{"formula": "In5Al7N7", "sg": "P3m1", "case": "element: N", "xc": "r2SCAN, initial state alone", "average nitrogen 1s XPS binding energy (initial-state estimate) [eV]": 395.46, "site-to-site spread (max − min) of N 1s binding energies in the initial-state approximation [eV]": 1.04}
{"formula": "(H₃O)NO₃", "sg": "R3", "case": "element: N", "xc": "r2SCAN, initial state alone", "average nitrogen 1s XPS binding energy (initial-state estimate) [eV]": 401.38, "site-to-site spread (max − min) of N 1s binding energies in the initial-state approximation [eV]": 0.00}